a-Ga-Zn-O (Ga:Zn = 1:1) containing an O_i defect, at a site where it rests at charge 0 as a peroxide ion, with O bonded to Ga at 1.91 Å, Zn at 2.00 Å, and O bonded to Ga at 1.89 Å, Zn at 2.32 Å, Fermi level at the conduction band minimum, against ½O2 by HSE06 (remark: a learned potential made the glass; not checked against measurements, and a related check on crystals missed; a single hole may be bound too weakly; one site in one model; a lower form of another sort isn't counted) => defect formation energy, q = -1 0.04 eV
interstitial H in amorphous In-Ga-Zn oxide (In:Ga:Zn = 5:1:6), mean over sites, Fermi level at the conduction band minimum, against ½H2 by r2SCAN (remark: a learned potential made the glass; not checked against measurements) => defect formation energy, q = +1 -1.08 eV, energy of formation at charge -1, taking only the hydride form for charge -1 1.32 eV
CHNH* on Cu(111) by rev-vdW-DF2 (remark: this method missed its lab check) => formation energy referenced to gas-phase CH<sub>4</sub>, NH<sub>3</sub> and H<sub>2</sub> 2.34 eV
H_i near the a-HfO<sub>2</sub>/a-In<sub>3</sub>GaZn<sub>2</sub>O<sub>8</sub> interface, 0.1 Å into the amorphous HfO2 from interface 2, bonded to 1 O at charge +1, bonded to 1 Hf + 1 In at charge -1, Fermi level at the VBM of amorphous In3GaZn2O8, against H2 molecules by HSE06 (remark: one site in one model; not checked against measurements) => formation energy (q = +1) -2.81 eV, formation energy (q = 0) 2.57 eV
Ti(HCl)(NH2)Cp adsorbed on N/Ti-terminated TiN(100) by optB88-vdW//rev-vdW-DF2 (remark: the same calculation in rev-vdW-DF2 missed its lab check; some starts fell apart, so it may be short-lived) => energy of formation from Ti(s), CH<sub>4</sub>(g), HCl(g), NH<sub>3</sub>(g) and H<sub>2</sub>(g) 4.36 eV
Ti(N(CH3)2)2 adsorbed on Si-terminated C49-TiSi2(021) (axes a < c < b) by r2SCAN+rVV10//rev-vdW-DF2 (remark: the same calculation in rev-vdW-DF2 missed its lab check) => formation energy relative to Ti(s), CH<sub>4</sub>(g), NH<sub>3</sub>(g) and H<sub>2</sub>(g) 1.13 eV
TaH2Cp adsorbed on Si-terminated TaSi2(10-12) by rev-vdW-DF2 (remark: this method missed its lab check; the surface itself rearranges) => formation energy relative to Ta(s), CH<sub>4</sub>(g) and H<sub>2</sub>(g) 2.96 eV
Ir(C2H4) adsorbed on Ir(111) precovered with 9.7 Zn per nm², 1.03 nm² cell by optB88-vdW//rev-vdW-DF2 (remark: the same calculation in rev-vdW-DF2 missed its lab check on clean surfaces) => formation energy relative to Ir(s), CH<sub>4</sub>(g) and H<sub>2</sub>(g) 1.19 eV, shift in adsorption energy vs. the clean surface (positive if weaker) -0.85 eV